Calculated properties

[r²SCAN] KPbTa₂O₆ (space group #225), [110] axis strained uniaxially by +1%: calculated density = 8.932 g/cm^3, avg. NN distance rNN = 2.177 Å, shortest Pb–neighbor distance in the first coordination shell = 2.832 Å, longest Pb bond length in the first coordination shell = 2.875 Å, average lateral strain = -0.322 %